Computed values

ωB97M-V//ωB97X-D3(BJ) predicts that the gas-phase dissociation GeMe2I⁻ → GeMeI + CH3⁻ (remark: not checked against measurements) has a dissociation energy at 0 K of 3.93 eV.